DFT results

| crystal | case | functional | remark | q_Bader(attacked B) [e] | q_Bader(leaving C) [e] | q_Bader(O of the molecule) [e] | q_Bader(transferred H) [e] |
|---|---|---|---|---|---|---|---|
| amorphous SiBCN network in which 8% of the atoms are hydrogen (simulation cell Si₂₈B₂₄N₅₄C₈H₁₀) | reaction B-C + H2O → B-OH + H-C of one molecule with one B-C bond, at one 1.59 Å bond picked for a low transition state, with the attacked B bonded to 2 N and 1 C, and the leaving C to 3 B and 1 Si at angles of 99°, 116° and 126° to the bond, at the transition state | r²SCAN+rVV10 | the glass is a bond-switching model | 2.20 | -2.46 | -1.38 | 0.52 |